Calculated properties

Within r2SCAN+rVV10, I/Ge(100), coverage 1.6 I nm⁻², adsorbed on the clean p(2×2) buckled-dimer reconstruction (1.28 nm² slab cell) (remark: from a provisional projection) is found to have a mean ICOHP of the intact Ge–Ge back bonds before modification, for surface Ge bonded to 1 I of the added atoms of -4.86 eV and an ICOHP_avg,after of retained Ge–Ge back bonds for surface Ge coordinated by 1 added I of -4.85 eV.